DFT results

We ran HSE06 on ZrTa3Si2 (No. 42) and found that its N(E) within ~0.2 eV of E_F is 0.449 states/eV per atom.
We ran PBEsol on ZrCoNi4 (No. 216) (at 2.5 GPa) and found that its lowest optical phonon frequency at Γ (imaginary shown as negative) is 104.2 cm^-1.
When Cs2CuCl (No. 63) is calculated with r2SCAN+rVV10, the volume is 40.2 Å³ per atom.
When Mg2YZn4 (No. 139) is calculated with HSE06 (remark: doubtful: it includes the strain energy of another functional's geometry), the formation energy from the elements is -0.21 eV/atom.
We ran r2SCAN on CrRh2Sn (No. 139) (-2% uniaxial strain along [110]) and found that its total magnetic moment per atom is 0.00 μB/atom.
When Ga2PSb (No. 160) is calculated with PBEsol, the volume is 24.2 Å³ per atom.
We ran LDA on YBi3O4Se2 (No. 38) (+1% biaxial strain in the (001) plane) and found that its calculated minimum direct band gap is 1.719 eV.
When MgHg2Zn3Te6 (No. 156) is calculated with PBEsol, the Debye temperature Θ_D from the average sound velocity is 173.9 K.